Simulation summary

| Compound | Space group | Method | Remark | Mean spacing of the layers [Å] |
|---|---|---|---|---|
| NbWS3Se | Pm | r2SCAN+D3(BJ) | - | 6.155 |
| Zr2WTiTe8 | C2/m | rVV10 | - | 6.744 |
| ordered GaSe0.5S0.5 | P2/m | r2SCAN+D3(BJ) | - | 7.911 |
| In2Sb4Se4Te5 | Cm | r2SCAN+D3(BJ) | - | 9.949 |
| ZrTi2Sn2Se10 | C2/m | r2SCAN+D3(BJ) | - | 6.159 |
| Hf2Pt3S7Se3 | Cm | r2SCAN+D3(BJ) | - | 5.840 |
| Sn3O4 | P21/c | HSE06+D3 | - | 8.127 |
| HfV2SnS8 | Pm | r2SCAN+D3(BJ) | - | 5.752 |
| TaWS3Te | Cm | r2SCAN+D3(BJ) | - | 6.584 |
| Cu2Sb2Se5 | C2/m | r2SCAN+D3(BJ) | - | 8.631 |
| ZrPt2Se4Te2 | Cm | r2SCAN+D3(BJ) | - | 6.033 |
| Sn3S4Se2 | C2/m | r2SCAN+D3(BJ) | - | 6.066 |
| MoVS3Se | Cm | r2SCAN+D3(BJ) | - | 6.109 |
| InSbTe3 | P2/m | r2SCAN+D3(BJ) | - | 10.21 |
| TiSn4Se10 | C2/m | HSE06+D3 | - | 6.307 |
| Hf2ZrS4Te2 | C2/m | HSE06+D3 | - | 6.475 |
| Ga2Se3 | C2/m | r2SCAN+D3(BJ) | - | 6.683 |
| Hf2PtSe4Te2 | Cm | HSE06+D3 | - | 6.390 |
| Ti2Sn3S6Se4 | C2/m | rVV10 | - | 5.991 |
| TaMoSe4 | Pm | r2SCAN+D3(BJ) | - | 6.369 |
| HgPtCl6 | C2/m | HSE06+D3 | - | 5.331 |
| TaMnTe2 | P21/c | rVV10 | - | 7.554 |
| GeBiSbTe4 | C2/m | r2SCAN+rVV10 | - | 13.92 |
| MnCoNiSe3 | P21/m | r2SCAN+rVV10 | doubtful | 6.059 |